Simulation summary

r²SCAN run on Au atom inserted into amorphous InGaZnO₄, q = +1, ensemble mean over amorphous models, lowest-energy site in each (remark: a learned potential made the glass) finished: q_Bader(Au) = 0.41 e, total spin moment of the cell = 0.0 Bohr magnetons